Simulation summary

According to r2SCAN+rVV10, the band of the symmetric C-H stretch of CH3 bonded to Ga (2 modes per cell) at the reacting site after the step O-SiMe3* + GaMe3 → O-GaMe2* + SiMe4 (earlier: SiMe3(NMe2) binds at O-H and loses NMe2 as HNMe2) on (101)-oriented alpha-cristobalite SiO<sub>2</sub> with 4.9 Q3 Si-OH surface sites per nm² (1.6 nm² surface cell) (remark: the product may have lower forms) has an avg. bond length (stretching bonds) of 1.093 Å and a longitudinal Cartesian force constant between the bonded atoms of 30.5 eV/Å².